compound	symmetry	case	theory	remark	ionization energy [eV]
GaNaSi (11-20)	#194	film 8.2 angstroms in thickness	r2SCAN	-	4.18
ordered In2S1.5Se1.5 (1 0 0)	#5	film 9.8 angstroms in thickness	HSE06	-	6.34
CdFrI3 (1 1 0)	#12	film 17.4 angstroms in thickness	MS1	-	6.27
InCdAgS3 (0 1 0)	#8	film 8.1 angstroms in thickness	EV93	-	5.43
CaBe2N2	I4/mcm	(100) surface, 5.5 Å film	HSE06	-	5.25
Zn4BeS5 (11-20)	#160	film 5.6 angstroms in thickness	GAM	-	6.23
AlIn2NAs2 (1 0 0)	#119	film 7.9 angstroms in thickness	HSE06	-	5.01
ordered Mg0.25Cd0.25Hg0.5Te (11-20)	#160	film 4.6 angstroms in thickness	r2SCAN	-	5.50
Bi2Sb4S4Te5	#8	two-dimensional (2D) nanosheet, layer count 1	optPBE-vdW	-	5.37
SnSrLi2Se4 (1 0 0)	#121	film 3.5 angstroms in thickness	PBEsol+D3(BJ)	-	5.71
Mo3RbSe3 (0001)	#176	film 8.9 angstroms in thickness	PBEsol	-	4.44
SnSrS2 (0 0 1)	#11	film 11.8 angstroms in thickness	optB86b-vdW	-	3.05
Ag2BaGeS4 (0 1 0)	#23	film 10.3 angstroms in thickness	PBEsol+D3(BJ)	-	5.30
Si2CGe	C2	(100) surface, 17.2 Å film	rMS-RPBEl	-	4.92
ordered In0.2Ga0.8P0.4Sb0.6 (11-20)	#160	film 4.2 angstroms in thickness	LDA	-	5.26
AgZnAsO4	I-4	(100) surface, 5.0 Å film	r2SCAN	-	6.67
SnI2O6F2	-	O-site P (site 1 of 3) in a sheet, 1 of 18 replaced	r²SCAN+rVV10	doubtful	6.67
InAl2P2As	I-4m2	(100) surface, 4.0 Å film	r²SCAN+D4	-	5.75
MoFr2OCl5 (1 0 0)	#107	film 3.6 angstroms in thickness	HSE06	-	6.56
AgYSe2 (0 0 1)	#113	film 4.3 angstroms in thickness	r2SCAN	-	6.10
AlB2N2P (1 0 0)	#119	film 8.9 angstroms in thickness	TASK	-	4.17
rubidium tetrachlorochromate(II)	#139	(0 0 1) face, film 7.9 angstroms in thickness	HSE06	-	2.97
ordered InTe0.5Se0.5	#186	two-dimensional (2D) nanosheet, layer count 1	vdW-DF2	doubtful	6.20
Sc4GeO8 (1 0 0)	#12	film 15.1 angstroms in thickness	LDA	-	8.23